First-principles data

crystal  theory  remark  common logarithm of the desorption rate coefficient k_des in s⁻¹ at 200 °C  common logarithm of the desorption rate coefficient k_des in s⁻¹ at 300 °C  common logarithm of the desorption rate coefficient k_des in s⁻¹ at 400 °C
Al(C2H5)2F adsorbed on Al/Ru-terminated RuAl(110)  detailed balance with unit sticking on rev-vdW-DF2  this method missed its lab check on binding energies  -2.4  1.3  3.9